Compound; Symmetry; Method; Theoretical direct gap E_g^dir [eV]
RbPaSe3; #166; HSE06; 1.51